Computed values

When monoclinic Ca2AsPO7 in Cm, no. 8 is calculated with r2SCAN meta-GGA, the nearest neighbours (P–O) is 1.53 Å, the nearest neighbours (As–O) is 1.66 Å and the nearest neighbours (Ca–O) is 2.28 Å.
We ran HSE06 hybrid DFT on monoclinic TlCuCrCl6 in C2, no. 5 and found that its calculated least direct gap is 2.30 eV and its calculated band gap with spin-orbit coupling is 2.26 eV.
When CaPd6Ga4 in P-6m2 is calculated with r2SCAN meta-GGA, the permittivity at 633 nm (ε1) is -6.0 and the permittivity at 633 nm (ε2) is 16.
When tetragonal C12H16AgBF4N4O2 in P-4, no. 81 is calculated with r²SCAN+rVV10 shifted to the HSE06 gap, the refractive index at long wavelengths is 1.56, the electronic permittivity is 2.45, the refractive index at 589 nm is 1.58, the birefringence at long wavelengths is 0.077, the birefringence at 589 nm is 0.082 and the Abbe number is 56.
We ran r2SCAN meta-GGA on tetragonal YTi2Ru3 in P4/mmm, no. 123 and found that its permittivity at 633 nm (ε1) is 9.0 and its permittivity at 633 nm (ε2) is 35.
When monoclinic K3Sr2MoO6 in C2/m, no. 12 is calculated with r²SCAN+U, the electron mass (along a) is 2.9 m_e, the electron mass (normal to the ab plane) is 22 m_e and the electron mass (along b) is 30 m_e.
When tetragonal RuRh4In5 in P4/mmm, no. 123 is calculated with r2SCAN meta-GGA, the nearest neighbours (Rh–In) is 2.75 Å and the nearest neighbours (Ru–In) is 2.76 Å.
When VCrMn2 in P4/mmm is calculated with r2SCAN meta-GGA, the net magnetic moment is 0.2 μB/atom.
We ran r2SCAN meta-GGA on tetragonal ordered Zr0.5Ti0.5N in I4_1/amd, no. 141 and found that its elastic constant (C11) is 561 GPa, its elastic constant (C12) is 125 GPa, its elastic constant (C13) is 127 GPa, its elastic constant (C33) is 567 GPa, its elastic constant (C44) is 141 GPa and its elastic constant (C66) is 140 GPa.
When Zn3CoFe8O16 in P-4m2 is calculated with r²SCAN+U, the electron mass (in the ab plane) is 1.6 m_e.
When orthorhombic CaPtAl in Pnma, no. 62 is calculated with r2SCAN meta-GGA, the states at the Fermi level per eV per atom of its element (Ca 3d) is 0.29, the states at the Fermi level per eV per atom of its element (Pt 5d) is 0.19 and the states at the Fermi level per eV per atom of its element (Al 3p) is 0.55.
We ran r2SCAN meta-GGA on hexagonal Y2Ru3Ir in P6_3/mmc, no. 194 and found that its unscreened plasma energy of free electrons is 3.95 eV, its least unscreened plasma energy over polarisations is 3.63 eV, its lowest plasmon is 10.14 eV, its plasmonic quality −ε1/ε2 at 633 nm is 0.15, its sunlight absorbed by an opaque piece is 36 % and its daylight through a 10 nm film is 14 %.
When monoclinic Ti2TaTe6 in C2/m, no. 12 is calculated with r²SCAN+rVV10, the mean interband ε2 from 800 to 2500 nm is 19.
When tetragonal ErPS4 in I4_1/acd, no. 142 is calculated with r2SCAN meta-GGA, the electron density of states mass is 3.7 m_e, the effective density of conduction states at 300 K is 1.8e+20 per cm³, the distance to the next conduction band is 0.00 eV, the hole mass is 1.5 m_e, the hole density of states mass is 2.3 m_e and the effective density of valence states at 300 K is 8.5e+19 per cm³.
When In3Ga3Sn in R-3 is calculated with r2SCAN meta-GGA, the electrons per atom (filled shells, Ga 4p) is 1.8, the band centre from the Fermi level (filled shells, Ga 4p) is -3.76 eV, the electrons per atom (filled shells, Sn 5s) is 1.4, the band centre from the Fermi level (filled shells, Sn 5s) is -6.68 eV, the electrons per atom (filled shells, Sn 5p) is 2.3 and the band centre from the Fermi level (filled shells, Sn 5p) is -3.04 eV.
We ran r²SCAN+U on rhombohedral ZnNi2WO6 in R3, no. 146 and found that its bulk modulus is 124 GPa.
When CaIn2 in P63/mmc is calculated with r2SCAN meta-GGA, the states at the Fermi level is 0.12 per eV per atom.
We ran r2SCAN meta-GGA on monoclinic Ca2LaNi4In2 in C2/m, no. 12 and found that its quadrupole coupling size (La) is 28.1 MHz, its highest NQR line (La) is 5.91 MHz, its field gradient Vzz (In) is 19.0 ×10²¹ V/m², its field gradient's asymmetry (In) is 0.17, its quadrupole coupling size (In) is 355 MHz and its highest NQR line (In) is 59.1 MHz.
When hexagonal Cs2CuH3 in P6_3/mmc, no. 194 is calculated with r²SCAN+rVV10, the mean Bader basin volume (Cs) is 39.1 Å³, the mean Bader basin volume (Cu) is 24.3 Å³ and the mean Bader basin volume (H) is 13.1 Å³.
We ran r2SCAN meta-GGA on trigonal MgMnPtO6 in P-31c, no. 163 (remark: metallic, and in good metals electrons carry most of the heat) and found that its bulk over shear modulus is 1.90, its longitudinal sound speed is 7.01 km/s, its transverse sound speed is 3.89 km/s, its mean sound speed is 4.34 km/s, its Debye temperature is 604 K and its minimum lattice thermal conductivity is 1.8 W/(m K).
We ran r2SCAN meta-GGA on orthorhombic La3ZnGe3 in Imm2, no. 44 and found that its states at the Fermi level per eV per atom of its element (La 5d) is 0.71, its states at the Fermi level per eV per atom of its element (La 4f) is 0.062, its states at the Fermi level per eV per atom of its element (Zn 3d) is 0.010, its states at the Fermi level per eV per atom of its element (Ge 4s) is 0.024 and its states at the Fermi level per eV per atom of its element (Ge 4p) is 0.11.
When Cs3Sr2CeSe6 in C2/m is calculated with r²SCAN+rVV10, the nearest neighbours (Ce–Se) is 2.87 Å, the nearest neighbours (Sr–Se) is 3.10 Å and the nearest neighbours (Cs–Se) is 3.57 Å.
We ran r²SCAN+U shifted to the HSE06 gap on Li4NiSbO6 in C2 and found that its refractive index at 589 nm (at 35° from c) is 2.01, its refractive index at 589 nm (at 17° from b) is 2.09 and its refractive index at 589 nm (at 13° from a) is 2.33.
We ran r²SCAN+U on monoclinic NpPuO6Br2 in C2/m, no. 12 and found that its nearest neighbours (Pu–O) is 1.72 Å, its nearest neighbours (Np–O) is 1.87 Å and its nearest neighbours (Br–Br) is 2.85 Å.